When Ba2ZrSnO6 in Fm-3m is calculated with HSE06 (remark: doubtful: the cell and its end members may not have kept one structure), the energy of mixing from BaSnO3 and BaZrO3 in the Pm-3m structure is -23.66 meV/atom.